- amorphous Si3N4 with 4.3 NH2 and 4.3 NH per nm², band of the C-H stretch of CH3 bonded to N (the 2nd highest in wavenumber of 3 such; one mode per cell) at the reacting site after the step N-H* + Hf(NMe2)4 → N-Hf(NMe2)3* + HNMe2, 1.2 nm² cell: DFT-PBEsol (remark: such values missed their lab check in r2SCAN+rVV10; one small patch, and a learned potential made the glass; the product may have lower forms) ν̃_harm 2916 1/cm
- HfSiO4 [I41/amd], B on Si's site next to Si on Hf's site, charge -1, Cs symmetry, local vibrational mode: the highest of 3, mostly of atoms other than the defect's B, in a phonon gap: HSE06 at r2SCAN's lattice (remark: its lab check passed, but had no case like this) harmonic frequency calculated in the 96-atom host supercell with one k-point 865 1/cm